DFT results

Compound; Symmetry; Case; Functional; Index of refraction at 589 nm (excitons included); experiment
ScY₃O₆; R-3; -; HSE06+BSE; 2.060; -
Mg₃BeSeTeS₂; Cm; -1.6% uniaxial strain along [010]; HSE06+BSE; 2.501; -
ScIn₂YO₆; P1; -; HSE06+BSE; 2.134; -
AlZnPS; R3m; -; HSE06+BSE; 2.829; -
Ga₄SrBaO₈; P-31m; -; HSE06+BSE; 1.923; -
Ga₂Mg₃O₆; R3m; -; G0W0+BSE; 1.839; -
ferroelectric orthorhombic HfO₂; -; -3% uniaxial strain along [010], other dimensions held; HSE06+BSE; 2.255; unstrained HfO2 (phase not stated): refractive index 1.95 (infrared)
ZrHfBa₂O₆; P4/mmm; -2.4% biaxial strain in the (001) plane, other dimensions held; HSE06+BSE; 2.226; -